1. SiOs (Pm-3m, cubic): r2SCAN meta-GGA mean density of states in a window of roughly ±0.2 eV centred on EF 0.115 states/eV per atom, orientationally averaged unscreened plasma frequency 6.202 eV, (ρλ)_avg over directions 16.06 10⁻¹⁶ Ω m²
2. PtTe (P-6m2, hexagonal), at the lattice parameters of ZrTe: DFT (PBE) mean density of states in a window of roughly ±0.2 eV centred on EF 0.693 states/eV per atom, average band velocity magnitude at EF 4.687 10⁵ m/s
3. AlB2 (P6/mmm, hexagonal): r2SCAN meta-GGA mean density of states in a window of roughly ±0.2 eV centred on EF 0.116 states/eV per atom, orientationally averaged unscreened plasma frequency 9.157 eV, unscreened plasma energy in the basal plane 8.396 eV, intraband plasma frequency ωp (E ∥ c) 10.52 eV, (ρλ)_avg over directions 9.211 10⁻¹⁶ Ω m², ρ0λ within the basal plane 11.28 10⁻¹⁶ Ω m²
4. MoP (P-6m2), +4.5% biaxial strain in the (10-10) plane, other dimensions held: vdW-DF mean density of states in a window of roughly ±0.2 eV centred on EF 0.493 states/eV per atom, average band velocity magnitude at EF 5.080 10⁵ m/s, orientationally averaged unscreened plasma frequency 4.721 eV, (ρλ)_avg over directions 12.39 10⁻¹⁶ Ω m², total energy per atom referenced to zero strain 85.65 meV atom⁻¹, average in-plane stress (tensile positive) 17.90 GPa
5. TiGe (P6_3/mmc, hexagonal): DFT (PBEsol) mean density of states in a window of roughly ±0.2 eV centred on EF 0.280 states/eV per atom, orientationally averaged unscreened plasma frequency 1.925 eV, unscreened plasma energy in the basal plane 1.512 eV, intraband plasma frequency ωp (E ∥ c) 2.559 eV, (ρλ)_avg over directions 51.43 10⁻¹⁶ Ω m², ρ0λ within the basal plane 76.32 10⁻¹⁶ Ω m²
6. In2PdLi (Fm-3m, cubic): DFT (PBEsol) mean density of states in a window of roughly ±0.2 eV centred on EF 0.262 states/eV per atom, average band velocity magnitude at EF 10.45 10⁵ m/s, G_VRH 32.30 GPa, Young's modulus (Voigt–Reuss–Hill average) 85.75 GPa, elastic stiffness constant C11 99.84 GPa, elastic stiffness constant C12 74.31 GPa
7. C54 TiSi2 (Fddd), -0.75% uniaxial strain along [010]: WC mean density of states in a window of roughly ±0.2 eV centred on EF 0.362 states/eV per atom
8. AlCuTi2 (P4/mmm, tetragonal): DFT (PBEsol) mean density of states in a window of roughly ±0.2 eV centred on EF 0.873 states/eV per atom, average band velocity magnitude at EF 2.706 10⁵ m/s, G_VRH 64.29 GPa, Young's modulus (Voigt–Reuss–Hill average) 165.7 GPa, elastic stiffness constant C11 183.4 GPa, elastic stiffness constant C12 91.73 GPa
9. TaMoCN (P3m1): RPBE mean density of states in a window of roughly ±0.2 eV centred on EF 0.263 states/eV per atom, average band velocity magnitude at EF 3.696 10⁵ m/s
10. InCs (Fd-3m, cubic): r2SCAN meta-GGA (remark: doubtful) mean density of states in a window of roughly ±0.2 eV centred on EF 0.141 states/eV per atom
11. GeCoSi (F-43m, cubic): r2SCAN meta-GGA mean density of states in a window of roughly ±0.2 eV centred on EF 0.375 states/eV per atom, average band velocity magnitude at EF 7.245 10⁵ m/s
12. rock-salt ZrC, under 6 GPa pressure: DFT (PBEsol) mean density of states in a window of roughly ±0.2 eV centred on EF 0.151 states/eV per atom, average band velocity magnitude at EF 5.655 10⁵ m/s, G_VRH 180.9 GPa, Young's modulus (Voigt–Reuss–Hill average) 440.7 GPa, elastic stiffness constant C11 551.6 GPa, elastic stiffness constant C12 114.8 GPa; vs expt.: ZrC (Fm-3m) at ambient pressure: shear modulus = 172 GPa (single crystal, 298 K, carbon-deficient, C/Zr 0.89-0.94), C11 = 472 GPa (single crystal, 298 K, carbon-deficient, ZrC0.89 to ZrC0.94); ZrC (cubic, Fm-3m) at ambient pressure: Young's modulus = 407 GPa (polycrystal, 293 K), C12 = 98.7 GPa (single crystal, 298 K)
13. Ti (P6/mmm, hexagonal), under 6 GPa pressure: DFT-LDA (remark: doubtful: the average over energy may be far from the value at the Fermi level itself, and can even change the other way) mean density of states in a window of roughly ±0.2 eV centred on EF 0.946 states/eV per atom
14. NbSiAs (P4/nmm, tetragonal), under biaxial strain of -3.6% in the (001) plane: DFT (PBEsol) mean density of states in a window of roughly ±0.2 eV centred on EF 0.188 states/eV per atom, orientationally averaged unscreened plasma frequency 2.225 eV, unscreened plasma energy in the basal plane 2.353 eV, intraband plasma frequency ωp (E ∥ c) 1.945 eV, (ρλ)_avg over directions 45.72 10⁻¹⁶ Ω m², ρ0λ within the basal plane 39.17 10⁻¹⁶ Ω m²
15. GaLiGe (F-43m, cubic), at the lattice parameters of LiAlGe: SCAN mean density of states in a window of roughly ±0.2 eV centred on EF 0.019 states/eV per atom
16. Al2RhNi (P4/mmm, tetragonal), at the lattice parameters of TiRhAl2: r2SCAN meta-GGA mean density of states in a window of roughly ±0.2 eV centred on EF 0.356 states/eV per atom, average band velocity magnitude at EF 7.627 10⁵ m/s, largest local spin magnetic moment μ_spin 0.000 μ_B
17. LiIrGa2 (Fm-3m), at 3 GPa: DFT-LDA mean density of states in a window of roughly ±0.2 eV centred on EF 0.366 states/eV per atom, average band velocity magnitude at EF 8.425 10⁵ m/s
18. AlB2-type NbB2, uniaxially strained by +2% along [11-20]: DFT-LDA mean density of states in a window of roughly ±0.2 eV centred on EF 0.330 states/eV per atom, average band velocity magnitude at EF 8.191 10⁵ m/s
19. AlCu2Ti (P2/m, monoclinic), at the lattice parameters of NiCu2Al: DFT (PBEsol) mean density of states in a window of roughly ±0.2 eV centred on EF 0.697 states/eV per atom
20. WHfTaC3 (I4mm, tetragonal): revPBE mean density of states in a window of roughly ±0.2 eV centred on EF 0.332 states/eV per atom
21. GePdSi (P4/nmm, tetragonal): DFT (PBE) mean density of states in a window of roughly ±0.2 eV centred on EF 0.478 states/eV per atom
22. cubic Laves phase Ir2Y: MS2 mean density of states in a window of roughly ±0.2 eV centred on EF 0.603 states/eV per atom
23. Ga2PAs (R-3m, rhombohedral), at the lattice parameters of Al2PAs: DFT (PBEsol) mean density of states in a window of roughly ±0.2 eV centred on EF 0.452 states/eV per atom, average band velocity magnitude at EF 8.515 10⁵ m/s
24. MoWTaAs3 (P3m1, trigonal), at the lattice parameters of TaWMoP3: optB86b-vdW mean density of states in a window of roughly ±0.2 eV centred on EF 0.465 states/eV per atom
25. Ag2BC2 (I4/mmm, tetragonal), at the lattice parameters of Sc2BC2: DFT (PBEsol) mean density of states in a window of roughly ±0.2 eV centred on EF 0.612 states/eV per atom, orientationally averaged unscreened plasma frequency 5.176 eV, unscreened plasma energy in the basal plane 5.748 eV, intraband plasma frequency ωp (E ∥ c) 3.779 eV, (ρλ)_avg over directions 8.696 10⁻¹⁶ Ω m², ρ0λ within the basal plane 7.644 10⁻¹⁶ Ω m²
26. dhcp La (P63/mmc): vdW-DF mean density of states in a window of roughly ±0.2 eV centred on EF 1.680 states/eV per atom
27. cubic NbC, under 6 GPa pressure: r2SCAN meta-GGA mean density of states in a window of roughly ±0.2 eV centred on EF 0.346 states/eV per atom, average band velocity magnitude at EF 8.586 10⁵ m/s, orientationally averaged unscreened plasma frequency 7.777 eV, (ρλ)_avg over directions 7.068 10⁻¹⁶ Ω m²
28. C15 HfW2 (Fd-3m): RPBE mean density of states in a window of roughly ±0.2 eV centred on EF 0.405 states/eV per atom
29. TiPtRuNb (P4mm, tetragonal): r2SCAN meta-GGA (remark: doubtful) mean density of states in a window of roughly ±0.2 eV centred on EF 0.415 states/eV per atom
30. Ge, under 1 GPa pressure: GFN1-xTB (tight binding) mean density of states in a window of roughly ±0.2 eV centred on EF 0.025 states/eV per atom
31. rock-salt LuS (Fm-3m), +1.5% biaxial strain in the (001) plane, other dimensions held: r2SCAN meta-GGA mean density of states in a window of roughly ±0.2 eV centred on EF 0.416 states/eV per atom, average band velocity magnitude at EF 9.307 10⁵ m/s, total energy per atom referenced to zero strain 7.836 meV atom⁻¹, average in-plane stress (tensile positive) 4.084 GPa
32. Zn5Y (P6/mmm, hexagonal): r2SCAN meta-GGA mean density of states in a window of roughly ±0.2 eV centred on EF 0.294 states/eV per atom